Calculated properties

Within DFT (PBEsol), the solute Co on the (111) surface of Ir (space group Fm-3m, cubic) (Co substituting for an edge Ir atom of the close-packed B-type step (triangular microfacet) on unreconstructed vicinal (332), terrace width 12.5 Å, one Co per 8.1 Å of step) is found to have a μ(Co) of 1.7 μ_B.
Within DFT (r2SCAN), a substitutional Co dopant (CoCu) in Cu (space group Fm-3m, cubic) (periodic simulation cell of 108 sites) (remark: a lower filling of the d orbitals may be missing) is found to have a μ(Co) of 1.87 μ_B.